Calculated properties

Q: What does r²SCAN give for Ca$_2$Ni$_3$RuP$_4$ (P$\bar{4}$m2)?
A: The nearest-neighbour bond length d(Ni–P) is 2.26 Å, the nearest-neighbour bond length d(Ru–P) is 2.36 Å and the nearest-neighbour bond length d(Ca–P) is 2.97 Å.